Calculated properties

Crystal	Symmetry	Functional	Result
1.4 µm of Al3InAs3Sb, doped to 3e16 cm⁻³	-	VASP (mBJ)	breakdown voltage 41.2 V; log10 of the tunnelling current at breakdown -13.9 A/cm²; electrons' ionisation threshold 2.88 eV; electrons' drift velocity at breakdown 0.509 10⁷ cm/s
RbCdPO4	P63	r2SCAN+rVV10	density 4.19 g/cm³; cohesive energy 4.66 eV/atom